Q: What does PW6B95-D3(BJ)//ωB97X-D3(BJ) give for gaseous RuH2Cl2 (remark: the singlet is spin-contaminated, so the true gap may be twice this)?
A: The E(singlet) − E(triplet) is 31.1 kJ/mol.

Task: estimate the PW6B95-D3(BJ)//ωB97X-D3(BJ) result for gaseous Mo(SiH3O)2(acac)2 (acac: acetylacetonate) (remark: the singlet is spin-contaminated, so the true gap may be twice this).
Answer: E(singlet) − E(triplet) 31.1 kJ/mol